Within DFT-LDA, rhombohedral InGaS₂ (R3m, rhombohedral) is found to have a hole conductivity effective mass (directional harmonic mean) of 0.259 mₑ, an isotropic shear modulus μ (Hill approximation) of 21.66 GPa, an isotropic Young's modulus in the Voigt–Reuss–Hill (VRH) scheme of 54.51 GPa, an elastic constant C11 of 97.16 GPa and an elastic constant C12 of 30.24 GPa.

Within GGA-PBEsol, La5ScO9 (R3) (remark: doubtful) is found to have a hole conductivity effective mass (directional harmonic mean) of 6.189 mₑ.